DFT results

## Li4CaBi2 (space group #166)
r²SCAN results
direction-averaged hole mass mh (harmonic mean): 0.217 m_0

## Nb4N5 (space group I4/m), +0.75% uniaxial strain along [100]
GGA-PBEsol results
density of states N(E) averaged over approximately EF ± 0.2 eV: 0.213 states/eV per atom
strain energy Es: 0.992 meV per atom
σ_uniaxial (tensile > 0): 3.713 GPa

## Hg4CdSeTe4 (space group #160)
HSE results
calculated band gap: 0.00 eV

## Ta2Nb2CN3 (space group Pmm2)
PET-OMat-S (machine-learned potential) results
remark: without LO-TO splitting
maximum zone-center phonon frequency (no LO-TO splitting): 626 1/cm

## Co3Ga2Al (space group #123)
AM05 results
V/N: 11.3 Å3/atom

## Mo2SSe2Te (space group Pm)
LDA results
calculated band gap: 0.64 eV

## In3Ga2As2Sb3 (space group R3m)
r2SCAN+SOC results
remark: doubtful: it includes the strain energy of another functional's geometry
ΔEf: -0.28 eV atom⁻¹

## HfSn3O8 (space group #115), uniaxially strained by -1.5% along [001]
r²SCAN results
remark: without LO-TO splitting
maximum zone-center phonon frequency (no LO-TO splitting): 754 1/cm